r²SCAN + Landauer transport predicts that Ag at the Σ9 (221)[1-10] symmetric tilt boundary in face-centred cubic Cu (occupying Cu lattice sites, 1.3 solutes per nm²) (remark: this method missed its lab check on pure metals' clean boundaries) has an increase in resistance-area product over the clean boundary of 0.006 fΩ m², an area-specific resistance of 0.255 fΩ m², an electron reflection coefficient R (mean) of 22.5 % and a Landauer conductance per unit cross-sectional area of 0.8828 ×10¹⁵ S/m².